Calculated properties

Within r²SCAN+rVV10, layered hexagonal (held flat) AlN with In on 8.33% of the cation sites and Gd on 8.33% of the cation sites (stress-free, one quasi-random Al40In4Gd4N48 cell) (remark: not checked against measurements) is found to have a lattice constant a of 3.383 Å and a lattice constant c of 4.360 Å.

(Zn, Hf) co-doped layered hexagonal GaN with 16.7% Zn and 16.7% Hf on the cation sites, layers held flat (clamped to the wurtzite phase's (0001) plane at +2% biaxial strain, one quasi-random Ga32Zn8Hf8N48 cell) was studied in r²SCAN+rVV10 (remark: not checked against measurements), where its lattice constant a equals 3.324 Å and its lattice constant c equals 4.821 Å.

rutile TiO2 with 1 Gd for Ti and 1 interstitial H in 16 formula units (lowest arrangement found, stress-free, space group P1, the ideal rutile cell's axes a ≤ b) was studied in PBEsol (remark: not checked against measurements; the rutile cell can't hold a distortion that may lower it), where its lattice constant a equals 4.589 Å, its lattice constant b equals 4.668 Å, its lattice constant c equals 2.988 Å, its volume per formula unit equals 32.00 Å³ and its largest deviation of a cell angle from 90° equals 1.0 degrees.

wurtzite GaN with Be on 16.7% of the cation sites and Ge on 16.7% of the cation sites (stress-free, one quasi-random Ga32Be8Ge8N48 cell) was studied in r2SCAN (remark: not checked against measurements), where its lattice constant a equals 3.120 Å and its lattice constant c equals 5.080 Å.